Computed values

According to r²SCAN, GaBi2CsO5 (C2/m, monoclinic) has a mean atomic volume of 19.4 Å^3/atom.